Calculated properties

DFT (PBEsol) predicts that H diffusion along the coincidence interface of Cu(111) with N-terminated wurtzite AlN(000-1) (13:9 supercell match, relative rotation 13.9°, with the strain (-2.2% and -2.2%) applied to AlN) (remark: the same calculation in r2SCAN missed its lab check; an idealized interface; some host atoms leave their sites in the lowest form; the cell's two interfaces act on each other across the thin layer) has a segregation energy from the energetically most favorable site in bulk copper (negative if exothermic) of -0.94 eV.